DFT results

Within r²SCAN, an O atom (bonded to 1 In, 1 Ga and 1 Zn; 3.10 Å from the defect) at interstitial H (charge +1; as a hydroxyl; nearest metals Zn at 2.5 Å, Zn at 2.5 Å, In at 2.7 Å, Ga at 3.0 Å and Ga at 3.0 Å) in InGaZnO4 quenched into the amorphous state at 270 K ps⁻¹ (remark: such values missed their lab check; a learned potential made the glass) is found to have a ¹⁷O C_Q of 6.14 MHz and a quadrupolar asymmetry parameter η_Q of 0.31.